DFT results

- tetragonal Al4CuRu [P4/mmm]: PET-OMAD-S (machine-learned potential) bulk modulus 104 GPa
- orthorhombic RuGeO4 [Cmmm]: DFT-PBEsol bulk modulus 243 GPa
- cubic Sn3HfC4 [P-43m]: PET-OMat-S (machine-learned potential) bulk modulus 124 GPa
- monoclinic GaAl2In2As5 [C2]: PET-MAD-S 1.6 (machine-learned potential) bulk modulus 63 GPa
- monoclinic GaInSb2 [Cm]: PET-OMAD-S (machine-learned potential) bulk modulus 44 GPa
- rhombohedral In2AlScO6 [R3]: SevenNet-l3i5 (machine-learned potential) bulk modulus 170 GPa
- trigonal W2MoO9 [P-3m1]: PET-OMAD-S (machine-learned potential) bulk modulus 227 GPa
- BaCa2As2 [Cmc21]: DFT-PBEsol bulk modulus 39 GPa
- hexagonal Nb2CO [P-6m2]: DFT-PBE bulk modulus 267 GPa
- Ga4B2Sb3P3 [P1]: PET-MAD-S 1.6 (machine-learned potential) bulk modulus 78 GPa
- PbSn4Se5 [I4/mmm]: MACE-MPA-0 (machine-learned potential) bulk modulus 47 GPa
- trigonal VTaC [P3m1]: DFT-PBEsol bulk modulus 250 GPa